Simulation summary

Calculations on the band of the C-C stretch of CH2 bonded to C and N (mixed with the Si-O stretch of OH bonded to Si; one mode per cell) at the reacting site after the step O-H* + SiMe3(NC4H8) → O-SiMe2(NC4H8)* + CH4 on a-SiO₂ surface at a coverage of 4.1 OH/nm² (1.5 nm² cell) with r²SCAN+rVV10 (remark: not checked against measurements; one small patch, and a learned potential made the glass; the product may have lower forms) yield a per-cell infrared absorption intensity for light polarized normal to the surface of 3.0 km/mol.